Crystal  Symmetry  System  Method  Result
AuInS2  P63/mmc  electrons  HSE06+SOC  thermopower at 300 K for a doping level of 1e+18 cm⁻³ -307 uV/K; thermopower at 300 K for a doping level of 1e+19 cm⁻³ -134 uV/K; thermopower at 300 K for a doping level of 1e+20 cm⁻³ -77 uV/K
barium ditelluride  I4/mcm, tetragonal  electron carriers  HSE06+SOC  thermopower at 300 K for a doping level of 1e+18 cm⁻³ -555 uV/K; thermopower at 300 K for a doping level of 1e+19 cm⁻³ -358 uV/K; thermopower at 300 K for a doping level of 1e+20 cm⁻³ -179 uV/K; thermopower at 300 K for a doping level of 1e+21 cm⁻³ -75 uV/K
Cd3Se2S  Cc, monoclinic  -  r2SCAN and r2SCAN+rVV10  low-frequency dielectric constant 9.6
Na2MgGeO4  Pc, monoclinic  -  r2SCAN meta-GGA  √⟨u_a²⟩ of Na at 298 K 0.124 angstrom; root-mean-square displacement of sodium atoms along b at 298 K 0.116 angstrom; u_rms of Na along c at 298 K 0.112 angstrom; √⟨u_a²⟩ of Mg at 298 K 0.090 angstrom; root-mean-square displacement of magnesium atoms along b at 298 K 0.085 angstrom; u_rms of Mg along c at 298 K 0.086 angstrom
Zn2Sn2AsP3  C2, monoclinic  electron carriers  r2SCAN+SOC  peak thermoelectric power factor per relaxation time at 300 K for a thermopower magnitude of 100 μV/K or more 1.1 ×10¹⁰ W/(m K² s); peak thermoelectric power factor per relaxation time at 600 K for a thermopower magnitude of 100 μV/K or more 51 ×10¹⁰ W/(m K² s)
SrIr2P2  P3_221, trigonal  -  r2SCAN meta-GGA  average linear thermal expansion coefficient at 1000 K 7.7 ×10⁻⁶ K⁻¹; average linear thermal expansion coefficient at 1300 K 7.8 ×10⁻⁶ K⁻¹
alpha-barium pyrophosphate  -  at 300 kelvin  r2SCAN meta-GGA  a-axis lattice thermal conductivity 1.6 W/mK; phonon thermal conductivity along b 1.5 W/mK; κL along c 1.1 W/mK
TlRaIO6  P312, trigonal  -  r2SCAN meta-GGA  phonon free energy at 50 K 60 meV atom⁻¹; phonon free energy at 100 K 57 meV atom⁻¹; phonon free energy at 200 K 42 meV atom⁻¹; phonon free energy at 298 K 20 meV atom⁻¹; phonon free energy at 600 K -85 meV atom⁻¹; phonon free energy at 1000 K -279 meV atom⁻¹